With SevenNet-0 (machine-learned potential), we obtain for Ca5Au4Mg (P4/mmm, No. 123) (under uniaxial strain of +1.2% in the [001] direction) a strain energy of 0.276 meV per atom and a uniaxial stress (+ tensile, − compressive) of 0.289 GPa.

With PBEsol, we obtain for MnHgF2 (C2/m, No. 12) ((001) biaxial strain, ε = +3%) (remark: doubtful) a strain energy of 8.981 meV per atom.

Calculations on KTaO3 (Pm-3m) (-0.5% biaxial strain in the (110) plane) with r2SCAN yield a strain energy of 0.955 meV per atom and an average of the two in-plane principal stresses (tension taken as positive) of -2.156 GPa.

With SevenNet-l3i5 (machine-learned potential), we obtain for aluminum arsenate (AlAsO4) (C222_1, No. 20) ((001) biaxial strain, ε = -3%) a strain energy of 3.969 meV per atom and an average of the two in-plane principal stresses (tension taken as positive) of -1.333 GPa.

With PET-OMAD-S (machine-learned potential), we obtain for Ti3TaC2N2 (R-3m, No. 166) (under biaxial strain of +2.25% in the (10-10) plane, other dimensions fixed) a strain energy of 18.38 meV per atom and an average of the two in-plane principal stresses (tension taken as positive) of 12.74 GPa.

With SevenNet-0+D3(BJ) (machine-learned potential), we obtain for C4H20Cl6Ir2O6 (P-1, No. 2) ((001) biaxial strain, ε = -0.8%) a strain energy of 0.120 meV per atom and an average of the two in-plane principal stresses (tension taken as positive) of -0.227 GPa.

With MACE-MPA-0 (machine-learned potential), we obtain for V4N (Pm-3m, No. 221) ((110) biaxial strain, ε = +1%) a strain energy of 1.130 meV per atom and an average of the two in-plane principal stresses (tension taken as positive) of 1.485 GPa.

With PET-MAD-S 1.6+D3(BJ) (machine-learned potential), we obtain for Hg3Bi2S2Cl8 (C2/m, No. 12) ((100) biaxial strain, ε = -0.8%) a strain energy of 0.502 meV per atom and an average of the two in-plane principal stresses (tension taken as positive) of -0.384 GPa.

With PET-OMAD-S (machine-learned potential), we obtain for Ni3In2Se2 (R-3m, No. 166) (under uniaxial strain of -0.5% in the [1-100] direction) a strain energy of 0.112 meV per atom and a uniaxial stress (+ tensile, − compressive) of -0.441 GPa.

Calculations on chalcopyrite cadmium silicon arsenide (+2% strain along the [001] axis, no transverse cell relaxation) with PET-OMAD-S (machine-learned potential) yield a strain energy of 2.553 meV per atom and a uniaxial stress (+ tensile, − compressive) of 1.689 GPa.

Calculations on Ti3NbMn4 (Pmmm, No. 47) (+4.5% shear, axes [010] and [100]) with PET-OMat-S (machine-learned potential) yield a strain energy of 4.335 meV per atom and a shear stress component of 2.276 GPa.

Calculations on gamma-selenium dioxide ((001) biaxial strain, ε = -2%) with rev-vdW-DF2 yield a strain energy of 3.198 meV per atom and an average of the two in-plane principal stresses (tension taken as positive) of -1.595 GPa.

With PET-OMAD-S (machine-learned potential), we obtain for YScNb3C4 (Cm) (+1.2% biaxial strain in the (001) plane) a strain energy of 4.831 meV per atom and an average of the two in-plane principal stresses (tension taken as positive) of 4.718 GPa.

With r2SCAN, we obtain for ScPb2TaO6 (P4/mbm) (-3% uniaxial strain along [100]) a strain energy of 9.047 meV per atom and a uniaxial stress (+ tensile, − compressive) of -7.000 GPa.

With SevenNet-l3i5+D3(BJ) (machine-learned potential), we obtain for Cd5BeS3Te3 (Cm, No. 8) ((001) biaxial strain, ε = -3.6%) a strain energy of 11.93 meV per atom and an average of the two in-plane principal stresses (tension taken as positive) of -1.950 GPa.

Calculations on MgCdGe (F-43m, No. 216) (under uniaxial strain of +0.75% in the [111] direction) with r2SCAN yield a strain energy of 0.356 meV per atom and a uniaxial stress (+ tensile, − compressive) of 0.693 GPa.